First-principles data

AlN(10-10), with one NH2 on each top Al and one H on each top N, recoil ejection of Al(NH2) from the surface, kick along the outward normal to the group Al(NH2) as a whole, which has 3 Al-N bonds to the surface and whose Al lies 2.49 Å below the highest atom, 0.93 nm² cell at 0 K, one trajectory after a recoil of 17.25 eV by r2SCAN molecular dynamics → net restoring force F acting on the recoiling Al(NH2) at 6.17 fs 5.42 eV/Å, net restoring force F acting on the recoiling Al(NH2) at 12.6 fs 6.46 eV/Å, net restoring force F acting on the recoiling Al(NH2) at 19.36 fs 5.80 eV/Å, net restoring force F acting on the recoiling Al(NH2) at 28.2 fs 4.38 eV/Å, net restoring force F acting on the recoiling Al(NH2) at 37.2 fs 3.11 eV/Å, net restoring force F acting on the recoiling Al(NH2) at 49.2 fs 2.67 eV/Å